First-principles data

When Gd₂TeS₂ (P3̄m1, no. 164) is calculated with r2SCAN with spin–orbit coupling, the magnetocrystalline anisotropy K is 0.077 MJ/m³ and the magnetic anisotropy ΔE is 0.032 meV per magnetic atom. When rhombohedral Bi2Se3 (R-3m) is calculated with HSE06 with spin–orbit coupling, the intrinsic Seebeck coefficient along the a axis at 900 K is -67 uV/K, the S_c (undoped, 300 K) is 3 uV/K and the S_c (undoped, 600 K) is 78 uV/K. When SmIrGe2 (Immm) is calculated with r²SCAN, the electric field gradient (EFG) V_zz at iridium nuclei is -16.0 ×10²¹ V/m², the asymmetry parameter of the electric field gradient at Ir is 0.80, the absolute value of the nuclear quadrupole coupling constant of iridium is 316 MHz and the Ir NQR frequency ν_NQR (highest line) is 174 MHz. We ran r2SCAN shifted to the HSE06 gap on CsAu (Cmcm, no. 63) and found that its direct optical absorption coefficient α at λ = 589 nm is 22 per μm. When Sr₃Al (P4/mmm, no. 123) is calculated with r²SCAN, the total magnetic moment per atom is 0.00 μ_B/atom. We ran r²SCAN on MgHfPt₂ (P4/mmm, no. 123) and found that its electric field gradient (EFG) V_zz at hafnium nuclei is 1.07 ×10²¹ V/m². When CuCr3O8 (C2/m) is calculated with HSE06, the highest Cr on-site moment magnitude within atom-centered spheres is 2.41 Bohr magnetons, the highest Cu on-site moment magnitude within atom-centered spheres is 0.65 Bohr magnetons and the highest O on-site moment magnitude within atom-centered spheres is 0.10 Bohr magnetons. We ran r²SCAN on Mg4Rh2SnSi (P-6m2) and found that its VLT (10 nm film) is 32 %. We ran HSE06 on interstitial zinc in SrZn₂As₂ (P3̄m1, no. 164) and found that its trap level E_t − E_v (+2/+1) is 0.45 eV, its trap depth E_c − E_t (+2/+1) is 0.70 eV, its trap level E_t − E_v (+1/0) is 0.81 eV and its trap depth E_c − E_t (+1/0) is 0.33 eV. We ran r²SCAN on a film of AuGa₂ on 4H-SiC(0001) and found that its interfacial energy is 1.45 J/m^2. When Ho₃Os₄Ge₁₃ (Pm3̄n, no. 223) is calculated with r²SCAN, the electric field gradient (EFG) V_zz at osmium nuclei is 3.20 ×10²¹ V/m², the asymmetry parameter of the electric field gradient at Os is 0.00, the absolute value of the nuclear quadrupole coupling constant of osmium is 66.5 MHz and the Os NQR frequency ν_NQR (highest line) is 33.2 MHz. We ran r2SCAN with spin–orbit coupling on YFeRuSi₂ (I4̄m2, no. 119) and found that its local orbital moment on Fe for spin quantisation along the a axis is 0.077 Bohr magnetons and its local orbital moment on Ru for spin quantisation along the a axis is 0.003 Bohr magnetons. We ran r2SCAN with HSE06 band edges on indium-site manganese in ordered In₀.₇₅Al₀.₂₅P (P4̄3m, no. 215) (in the growth that favours it most) and found that its energy of formation for net charge +2 with the electron chemical potential at the VBM is 1.45 eV, its energy of formation for net charge +1 with the electron chemical potential at the VBM is 1.15 eV and its energy of formation for net charge 0 with the electron chemical potential at the VBM is 1.18 eV. When cadmium-site manganese in ordered Hg₀.₂₅Cd₀.₇₅Cl₂ (R3̄m, no. 166) (in equilibrium with the phases into which the crystal would decompose) is calculated with r2SCAN+rVV10 with HSE06 band edges, the energy of formation for net charge +1 with the electron chemical potential at the VBM is -1.15 eV and the energy of formation for net charge 0 with the electron chemical potential at the VBM is 0.00 eV. When RbIn₂TaBr₈ (P2/m, no. 10) is calculated with r2SCAN+rVV10 shifted to the HSE06 gap, the direct optical absorption coefficient α at λ = 589 nm is 21 per μm. We ran r2SCAN+U on Cu₃TiO₄ (C2/m, no. 12) and found that its electron effective mass is 8.00 mₑ. When AgMnSnS4 (Imma) is calculated with r2SCAN with spin–orbit coupling, the orbital moment per Mn atom (M ∥ c) is -0.005 Bohr magnetons and the local orbital moment on Mn for spin quantisation along the a axis is 0.003 Bohr magnetons. When C₁₅H₁₅N₅O₂ (P1̄, no. 2) is calculated with r2SCAN+rVV10 shifted to the HSE06 gap, the direct optical absorption coefficient α at λ = 589 nm is 5.7 per μm. We ran r2SCAN with HSE06 band edges on interstitial titanium in hexagonal BaTiO₃ (in the growth that favours it most) (remark: further charges may be stable; The perfect crystal gains by a distortion that a defect or a carrier set off in another calculation, so it is probably unstable at 0 K, and these numbers are for the undistorted form) and found that its energy of formation for net charge +4 with the electron chemical potential at the VBM is -9.04 eV and its energy of formation for net charge +3 with the electron chemical potential at the VBM is -6.48 eV. When La2RhGa10 (I4/mmm) is calculated with r²SCAN, the elastic constant C44 is 20.1 GPa. We ran HSE06 with spin–orbit coupling on ordered InAs₀.₇₅P₀.₂₅ (Pmm2, no. 25) and found that its intrinsic charge-carrier density (n_i, 300 K) is 1.4e+13 cm⁻³. When La₂MgPt₆B (R3̄m, no. 166) is calculated with r²SCAN, the electric field gradient (EFG) V_zz at platinum nuclei is -24.0 ×10²¹ V/m² and the asymmetry parameter of the electric field gradient at Pt is 0.20. When beta-BaP₂O₆ is calculated with r²SCAN, the single-axis rms displacement u_rms (Ba, 298 K) is 0.099 angstrom, the single-axis rms displacement u_rms (P, 298 K) is 0.085 angstrom and the single-axis rms displacement u_rms (O, 298 K) is 0.110 angstrom. When Ba₂O (P4/nmm, no. 129) is calculated with r2SCAN+rVV10, the total magnetic moment per atom is 0.00 μ_B/atom. We ran r2SCAN with spin–orbit coupling on electron carriers in Sn₄GeTe₄Se (R3m, no. 160) (remark: The undoped crystal's own electrons and holes change the coefficient by 10 μV/K or more up to 10¹⁸ per cm³ at 300 K, up to 10¹⁹ at 600 K and up to 10²⁰ at 900 K, and the second set's often at heavier doping and lower temperature too. Those values hang on the gap, and on giving electrons and holes the same relaxation time. r2SCAN usually makes a gap too narrow. HSE06 gives these bands a gap of 0.17 eV) and found that its S at carrier concentration 1e+18 cm⁻³ and T = 900 K is -26 uV/K and its S at carrier concentration 1e+21 cm⁻³ and T = 900 K is -132 uV/K. When the 189Os Mössbauer spectrum of Cs2OsBr2Cl4 (I4/mmm) is calculated with r2SCAN+rVV10, the eQV_zz(Os) is 25.61 mm/s, the electric field gradient (EFG) V_zz at osmium nuclei is 36.0 ×10²¹ V/m² and the asymmetry parameter of the electric field gradient at Os is 0.18. When CrCoRuGa (F4̄3m, no. 216) is calculated with r2SCAN with spin–orbit coupling, the Cr orbital magnetic moment (spin quantization axis along [1 1̄ 1]) is -0.008 Bohr magnetons, the Ru orbital magnetic moment (spin quantization axis along [1 1̄ 1]) is 0.016 Bohr magnetons, the Cr orbital magnetic moment (spin quantization axis along [110]) is -0.012 Bohr magnetons, the Co orbital magnetic moment (spin quantization axis along [110]) is 0.038 Bohr magnetons and the Ru orbital magnetic moment (spin quantization axis along [110]) is 0.006 Bohr magnetons. When double perovskite Ba₂CdReO₆ is calculated with r2SCAN shifted to the HSE06 gap, the refractive index n (λ = 589 nm) is 0.59. When CuNi₂IrO₆ (R3, no. 146) is calculated with r2SCAN+U, the single-axis rms displacement u_rms (Cu, 0 K) is 0.039 angstrom, the single-axis rms displacement u_rms (Ni, 0 K) is 0.037 angstrom, the single-axis rms displacement u_rms (Ir, 0 K) is 0.025 angstrom and the single-axis rms displacement u_rms (O, 0 K) is 0.053 angstrom. We ran r2SCAN with spin–orbit coupling on Ti₅FeCo₄ (P4/mmm, no. 123) and found that its orbital moment per Fe atom (M ∥ c) is 0.024 Bohr magnetons and its local orbital moment on Fe for spin quantisation along the a axis is 0.023 Bohr magnetons. When p-type conduction in perovskite ZnGeO₃ (Pnma, no. 62) is calculated with HSE06 with spin–orbit coupling, the maximum S²σ/τ at room temperature is 20 ×10¹⁰ W/(m K² s), the maximum S²σ/τ at 600 K is 32 ×10¹⁰ W/(m K² s) and the maximum S²σ/τ at 900 K is 34 ×10¹⁰ W/(m K² s). We ran r2SCAN with spin–orbit coupling on MgCoRh2N (P4/mmm) and found that its orbital moment per Rh atom (M ∥ c) is 0.013 Bohr magnetons, its Co orbital magnetic moment (spin quantization axis along b) is 0.023 Bohr magnetons, its Rh orbital magnetic moment (spin quantization axis along b) is 0.004 Bohr magnetons and its N orbital magnetic moment (spin quantization axis along b) is 0.006 Bohr magnetons.